{"formula": "BaPb7Zr7TcO24", "sg": "R3, rhombohedral", "xc": "a learned potential, harmonic, on a structure that the potential relaxed and DFT didn't", "minimum optical mode frequency at Γ from a machine-learning force field (MLFF, imaginary modes negative) [cm⁻¹]": -33, "MLIP highest zone-center phonon frequency without the non-analytical correction [cm⁻¹]": 803, "lowest phonon frequency at cell-doubling wavevectors from a machine-learning potential (negative if imaginary) [cm⁻¹]": -27, "imaginary soft-mode frequency from an ML potential (most negative value, 0 if none) [cm⁻¹]": -33, "highest phonon wavenumber calculated with a machine-learning force field [cm⁻¹]": 803}
{"formula": "Mn2ScSbO6", "sg": "C2/c, monoclinic", "xc": "r²SCAN+U", "enthalpy of formation [eV per atom]": -2.43}
{"formula": "D019 WCo3", "sg": "P63/mmc", "xc": "r²SCAN", "rigidity modulus [GPa]": 133, "Young's modulus of elasticity [GPa]": 340}
{"formula": "ZnGa2SnN4", "sg": "Pc, monoclinic", "case": "(010) surface", "xc": "r²SCAN", "surface energy γ [J/m^2]": 1.43}
{"formula": "ordered K0.5Na0.5AlSiTeSe3", "sg": "P1, triclinic", "xc": "the study of doping limits (r²SCAN+rVV10, against HSE06's band edges)", "p-type Fermi-level pinning energy above the valence-band maximum [eV]": 1.26, "n-type dopability limit below the conduction-band minimum (CBM) [eV]": 0.85, "lower of the n-type and p-type doping limits [eV]": 0.85}
{"formula": "Na2Ho3Ir4Sn4Si6", "sg": "P4/mbm, tetragonal", "xc": "GGA-PBEsol", "rigidity modulus [GPa]": 32, "Young's modulus of elasticity [GPa]": 87}
{"formula": "Ca6Cu22In", "sg": "Fm-3m, cubic", "xc": "r²SCAN", "average volume per atom [Å³ per atom]": 15.8}
{"formula": "ordered Ta2Se0.5S0.5", "sg": "P4mm, tetragonal", "xc": "r²SCAN+rVV10", "mean specific surface energy of the Wulff polyhedron [J/m^2]": 0.72, "fraction of the Wulff shape covered by the predominant {hkl} family [%]": 73, "flatness of the crystal's equilibrium form": 5.64, "elongation ratio of the Wulff shape": 1, "sphericity Ψ of the equilibrium particle shape": 0.59, "formation energy at a particle size of 5 nm [eV per atom]": -0.447}